First-principles data

## VRu₂Ir₆ (C2/m, No. 12)
r2SCAN results
calculated band gap: 0.00 eV

## CaCu₂(P₂O₇)₂ (P1̄, No. 2)
HSE06 results
calculated band gap: 2.17 eV

## ZnAl₂Te₄ (Fd3̄m, No. 227)
HSE06 results
calculated band gap: 1.17 eV

## K₂PbHgF₈ (P2/m, No. 10)
HSE06 results
calculated band gap: 4.46 eV

## Ag6HgF12 (R-3)
r2SCAN results
calculated band gap: 0.00 eV

## RbC₆HO₄Cl₂·2H₂O (P2₁/c, No. 14)
r²SCAN+rVV10 results
calculated band gap: 1.29 eV

## CsNiPu2S4 (Cmcm)
HSE06 results
calculated band gap: 0.30 eV

## ordered Ti₂Ge₀.₅Si₀.₅N (P6̄m2, No. 187)
r2SCAN results
calculated band gap: 0.00 eV

## La₃Rh₂Cu₂Ge₂Si₂ (Immm, No. 71)
r2SCAN results
calculated band gap: 0.00 eV

## Li₂TlPdBr₆ (P1̄, No. 2)
HSE06 results
calculated band gap: 1.11 eV

## ZnMnAl₄Se₈ (C2, No. 5)
HSE06 results
calculated band gap: 3.22 eV

## LiCu₂PSe₄ (I4̄2m, No. 121)
HSE06 results
calculated band gap: 1.89 eV